Q: What does r²SCAN+rVV10 give for C14H4S12 (space group P-1)?
A: The B0 is 15 GPa.

Task: estimate the r2SCAN meta-GGA result for Sc2Pt3AuSi4 (space group P-4m2).
Answer: B0 164 GPa

Task: estimate the r2SCAN meta-GGA result for YZrS (space group P4/nmm).
Answer: B0 88 GPa

Task: estimate the r2SCAN meta-GGA result for BaNb4O6 (space group P4/mmm).
Answer: B0 203 GPa

Q: What does r2SCAN meta-GGA give for GdNiP (space group P63/mmc)?
A: The B0 is 128 GPa.

Task: estimate the r2SCAN meta-GGA result for Ti4Nb3Bi (space group P4/mmm).
Answer: B0 120 GPa

Task: estimate the r²SCAN+rVV10 result for AgTaNbS4 (space group P3m1).
Answer: B0 67 GPa

Task: estimate the r2SCAN meta-GGA result for ScHfCu2Sn2 (space group P3m1).
Answer: B0 103 GPa

Task: estimate the r2SCAN meta-GGA result for CsKC2 (space group Pnma).
Answer: B0 20 GPa

Q: What does r²SCAN+rVV10 give for SrLaO2I (space group Cmcm)?
A: The B0 is 40 GPa.

Q: What does r2SCAN meta-GGA give for PdTi4Se8 (space group R-3m)?
A: The B0 is 49 GPa.

Q: What does r²SCAN+U give for FeGaRuO6 (space group P-31c)?
A: The B0 is 192 GPa.

Task: estimate the r2SCAN meta-GGA result for Sc2CuSb4 (space group P-4m2).
Answer: B0 76 GPa

Q: What does r2SCAN meta-GGA give for MgZrRuSn (space group F-43m)?
A: The B0 is 137 GPa.

Q: What does r²SCAN+rVV10 give for Rb2LiAlAs2 (space group Ibam)?
A: The B0 is 27 GPa.

Q: What does r2SCAN meta-GGA give for YSc2S3 (space group P-3m1)?
A: The B0 is 104 GPa.

Q: What does r²SCAN+rVV10 give for CaB2Se6 (space group Cmce)?
A: The B0 is 28 GPa.

Q: What does r2SCAN meta-GGA give for Ba2CuZnSn2 (space group P-6m2)?
A: The B0 is 41 GPa.

Q: What does r2SCAN meta-GGA give for Sc4RuCu3 (space group P4/mmm)?
A: The B0 is 106 GPa.

Q: What does r2SCAN meta-GGA give for Ca5In4Ge (space group P4/mmm)?
A: The B0 is 40 GPa.

Q: What does r²SCAN+U give for Li5CrCl8 (space group Cmmm)?
A: The B0 is 26 GPa.

Task: estimate the r2SCAN meta-GGA result for Ni2Te3 (space group R-3c).
Answer: B0 83 GPa

Task: estimate the r2SCAN meta-GGA result for Y6AgGa2 (space group Immm).
Answer: B0 56 GPa

Q: What does r2SCAN meta-GGA give for Mg6Pt (space group Cmcm)?
A: The B0 is 56 GPa.